First-principles data

r2SCAN+rVV10 gives the reaction O-Hf(NEtMe)3* + H2O → O-Hf(NEtMe)2(OH)* + HNEtMe (co-reactant's ligand exchange; following O-H* + Hf(NEtMe)4 → O-Hf(NEtMe)3* + HNEtMe; the grafted Hf is bonded to one O and two OH of the surface) on hydroxylated α-Al₂O₃(0001) surface (15.3 bridging OH nm⁻²) (in-plane supercell area 1.37 nm²) a difference in zero-point energy between the transition state and the adsorbed state of -0.13 eV, a ZPE correction to the apparent activation barrier, measured from the separated reactants of -0.04 eV, a ZPE shift of the initial-state adsorption energy (before reaction) of 0.09 eV and a ZPE contribution to the overall reaction energy, with reactants and products both at infinite separation of 0.12 eV.
optB86b-vdW predicts that 4-layer MoS₂ with AbA CaC AbA BaB stacking (stacking listed bottom to top, anions in uppercase) (remark: not checked against measurements) has an energy of the valence band top measured from the vacuum level above of -5.548 eV and a CBM energy referenced to the top-surface vacuum level of -4.527 eV.
PBEsol on HSE06 geometries gives interstitial C in 4H-SiC (P63mc) (4H polytype, charge -1, spin 1/2, about Cs symmetry) a total spin-up minus spin-down population of the C atoms of 0.81 electrons and a total spin-up minus spin-down population of the Si atoms of 0.19 electrons.
RPBE//r2SCAN+rVV10 predicts that the reaction Mg* + DME(g) → Mg(DME)* (DME = 1,2-dimethoxyethane) at a top Mg atom (originally bonded to 5 F) on (110) facet of MgF₂ (1.58 nm² slab cell) (remark: not checked against measurements) has a reaction energy of ligand uptake of -0.49 eV.